At the HSE06 hybrid DFT level, tetragonal Ta$_{3}$Pt$_{4}$ [#139] shows a density of states within about 0.2 eV of the Fermi energy of 0.329 states/eV per atom.

At the SOGGA11 level, monoclinic Fe$_{2}$Mn$_{3}$Ni [#12] (remark: not the ground state; doubtful) shows a density of states within about 0.2 eV of the Fermi energy of 1.316 states/eV per atom, a spin polarization near the Fermi level of 20.16 % and a largest local spin magnetic moment μ$_{spin}$ of 1.958 μ_B.

At the DFT (PBEsol) level, trigonal TaWMo$_{2}$C$_{4}$ [#156] shows a density of states within about 0.2 eV of the Fermi energy of 0.336 states/eV per atom, a G$_{VRH}$ of 226.6 GPa, a VRH-averaged elastic modulus E of 562.9 GPa, an elastic stiffness constant C$_{11}$ of 613.7 GPa, an elastic stiffness constant C$_{12}$ of 248.8 GPa and an elastic stiffness constant C$_{13}$ of 170.9 GPa.

At the DFT-LDA level, hexagonal Ti$_{4}$GaSiC$_{2}$ [#187] shows a density of states within about 0.2 eV of the Fermi energy of 0.347 states/eV per atom.